Calculated properties

Mo1 N1 [P6₃/mmc], Sb_Mo (site 2 of 2), 1 out of 16
functional: MACE-MPA-0 (machine-learned potential)
ΔE_sub: 4.51 eV

Ge1 Si4 [C2/m], (100) slab, 11.3 Å thick hydrogen-passivated film
functional: HSE06@PBE
theoretical band gap: 1.77 eV
experimental value: Si0.8Ge0.2 (alloy, amorphous): optical gap = 1.62 eV (film, hydrogenated (a-Si1-xGex:H), glow discharge)

S2 Sn1 Te2 Ti1 [P3m1], Ga_Sn, 1 out of 4
functional: PBE+D3(BJ)
remark: doubtful
D(E) averaged from about 0.4 eV below to about 0.4 eV above E_F: 0.452 states/eV per atom

Nb4C2PS [P-6m2]
functional: GGA-PBE
elastic stiffness c33: 337.8 GPa
elastic stiffness c44: 138.9 GPa